Compound, Symmetry, Theory, Result
TiPuBaO6, "P-31c, trigonal", r²SCAN, distance between the nearest titanium and oxygen atoms 1.97 Å; distance between the nearest plutonium and oxygen atoms 2.06 Å; distance between the nearest barium and oxygen atoms 2.71 Å
MnCO3 (manganese carbonate), "P2/c, monoclinic", r2SCAN+U, distance between the nearest carbon and oxygen atoms 1.28 Å; distance between the nearest manganese and oxygen atoms 2.16 Å
Hf6AuAl2, P-62m, r²SCAN, distance between the nearest hafnium and gold atoms 2.75 Å; distance between the nearest hafnium and aluminum atoms 2.91 Å
Zn5Au4Ta, "P4/mmm, tetragonal", r²SCAN, distance between the nearest gold and zinc atoms 2.74 Å; distance between the nearest tantalum and zinc atoms 2.81 Å